[DFT (r2SCAN)] BaB2C4 in Cmcm: volume = 13.4 Å³ per atom
[r2SCAN+D4] TaNbW2S8 (tantalum niobium tungsten sulfide) in Pmm2: volume = 19.0 Å³ per atom